Calculated properties

Crystal; Symmetry; Theory; Shear modulus (Hill average) [GPa]; Young's modulus (Hill average) [GPa]; Elastic constant C11 [GPa]; Elastic constant C12 [GPa]; Elastic constant C13 [GPa]; Elastic constant C33 [GPa]
Cu3Ni4; R3; SevenNet-0 (machine-learned potential); 58.21; 158.1; 277.8; 145.6; 133.3; 294.1